formula	space group	case	functional	remark	result
MgRh2Ta	I4/mmm	-	BEEF-vdW	-	electronic density of states near the Fermi level (within about 0.4 eV) 0.475 states/eV per atom
Mo2V2S7Se	P1	Sb substituting for S (site 1 of 7), 1 in 14	rVV10	-	electronic density of states near the Fermi level (within about 0.4 eV) 0.586 states/eV per atom
MgMnSi	P4/nmm	neutral missing Si atom, 24-atom cell	DFT (PBEsol)	-	electronic density of states near the Fermi level (within about 0.4 eV) 0.591 states/eV per atom; degree of spin polarisation around EF -14.86 %; cell spin magnetic moment 15.85 Bohr magnetons; maximum local spin moment 2.354 Bohr magnetons
BiSbTe3	C2/m	-	r2SCAN meta-GGA	doubtful: it relaxed to a cell whose proportions differ from the given one's by over 8%	electronic density of states near the Fermi level (within about 0.4 eV) 0.200 states/eV per atom
Pd8Rh	I4/mmm	neutral H in an interstitial position, 27-atom cell	HSEsol	-	electronic density of states near the Fermi level (within about 0.4 eV) 1.211 states/eV per atom
MnFe5	P6/mmm	-	PBEsol+SOC	-	electronic density of states near the Fermi level (within about 0.4 eV) 1.506 states/eV per atom
TiAl2	C2/m	Cd substituting for Ti, 1 in 18	DFT (PBEsol)	doubtful: it relaxed to a cell whose proportions differ from the given one's by over 8%	electronic density of states near the Fermi level (within about 0.4 eV) 0.488 states/eV per atom
Si4CSnGe2	Cm	-	HISS	-	electronic density of states near the Fermi level (within about 0.4 eV) 0.056 states/eV per atom